Computed values

r²SCAN ΔSCF on r²SCAN+rVV10 geometries gives an F atom (bonded to Mo; F-Mo 1.80 Å; one of 2 alike) of intact adsorbed MoF6 on fluorine-terminated m-HfO2(001) with a bridging F density of 7.6 nm⁻² (adsorption density 0.95 nm⁻²) (remark: its lab check passed, but had no case like this; one of several forms of this termination; the surface is metastable, as it has a lower form; partly dissociated, with a bond stretched by over 18%; at best metastable, as a reacted form is lower; less sure, as electrons probably drifted into a level that the hole pulls down) a core-level F 1s binding energy (from the vacuum level of the adsorbate-free surface, calibrated to one measured line) of 691.92 eV.